Computed values

[r²SCAN+rVV10] Ti₆Ru₅As₆ (Amm2): volume = 15.3 Å³ per atom
[DFT (r2SCAN)] ScMn6Ga2Sn4 (P6/mmm): formation energy = -0.20 eV per atom
[DFT (r2SCAN)] TbS₂ (terbium disulfide) (Cc): volume = 20.4 Å³ per atom
[a test of r²SCAN's magnetic order (no splitting calculated)] Li₂MnTeSe (P4₂mc): mean altermagnetic splitting in HSE06 = 0.000 eV
[r²SCAN+rVV10] Tl₃WO₃F₃ (Pc): shear modulus = 7 GPa, Young's modulus = 20 GPa
[r²SCAN+U fit to orders] AgNiF₃ (Pnma): magnon bandwidth by the fit to orders = 50 meV, Curie-Weiss temperature by the fit to orders = -201 K, magnon speed by the fit to orders = 17.4 km/s, mean-field Néel temperature by the fit to orders = 194 K
[r²SCAN+rVV10] BiGaSe₂ (R-3m): density = 7.03 g/cm³, energy above competing phases = 203 meV/atom, cohesive energy = 3.09 eV/atom, states at Fermi level = 0.01 per eV per atom
[DFT (r2SCAN)] Li₂LuScO₄ (P2/c): calculated least direct gap = 4.54 eV
[DFT (r2SCAN)] Sc₂VH₆ (Immm): net magnetic moment = 0.00 μB per atom
[DFT (r2SCAN)] NaRuP (P4/nmm): bulk modulus = 75 GPa
[DFT (PBE)] TbB3O6 (P63): density = 5.45 g/cm³
[DFT (r2SCAN)] U₂Mo (Fmmm): formation energy = 0.09 eV per atom
[DFT (PBE)] PbCuF₄ (R-3): volume = 17.5 Å³ per atom
[r²SCAN+rVV10] BaSrHf₂Te₆ (Pmc2₁): density = 6.89 g/cm³, energy above competing phases = 29 meV/atom, cohesive energy = 4.65 eV/atom
[DFT (r2SCAN)] alpha-tungsten disilicide: formation energy = -0.31 eV per atom [experimental value: formation enthalpy -22.2 kcal/mol, or -0.321 eV/atom (298 K)]
[DD-r²SCANH] K₂SiO₃ (potassium metasilicate) (Cmcm): calculated band gap = 8.07 eV
[r²SCAN+rVV10] P₄O₇ (tetraphosphorus heptoxide) (P2₁/c): density = 2.58 g/cm³, energy above competing phases = 113 meV/atom, cohesive energy = 4.90 eV/atom
[DFT (r2SCAN)] SrNbS₂ (C2/c): calculated band gap = 0.96 eV
[r²SCAN+U, with Eu²⁺ and U = 5 eV] Eu₃Cu₂P₂N (I4/mmm): position of the lowest empty 4f level by r2SCAN+U = 9.3 eV, position of the highest filled 4f level by r2SCAN+U = -0.5 eV
[r²SCAN+U] V3Mo2O6 (C2/m): net magnetic moment = 0.27 μB per atom
[r²SCANh] AlSbTe (P31m): calculated least direct gap = 2.66 eV, density = 4.07 g/cm³
[DFT (r2SCAN)] Ba₇Co₂O₁₀ (Cmce): density = 5.99 g/cm³, energy above competing phases = 18 meV/atom, cohesive energy = 5.18 eV/atom
[DFT (r2SCAN)] FeIrGe (F-43m): density = 10.99 g/cm³, energy above competing phases = 55 meV/atom, cohesive energy = 5.43 eV/atom, states at Fermi level = 0.20 per eV per atom
[DFT (r2SCAN)] CsRbCr₂Cl₆ (P2₁): formation energy = -1.78 eV per atom